Calculated properties

At the LAK on r2SCAN geometries level, a Ga atom (bonded to 4 O at 1.83 to 1.86 Å) (the higher in coupling of 2 such) in low-density a-InGaZnO$_{4}$ (ρ = 5.53 g/cm³) (undefected host, quenched structure no. 4) (remark: such values missed their lab check; a learned potential made the glass) shows a quadrupole coupling C_Q of ⁷¹Ga of 18.0 MHz.